crystal, space group, theory, remark, energy of mixing from BiPTe2I2 and BiPTe2Br2 in the Pm structure [meV/atom]
monoclinic Bi2P2Te4I3Br, "Cm, no. 8", LDA, doubtful: it includes the strain energy of another functional's geometry, 3.983
monoclinic Bi2P2Te4IBr3, "Cm, no. 8", B3PW91, doubtful: it includes the strain energy of another functional's geometry, 3.012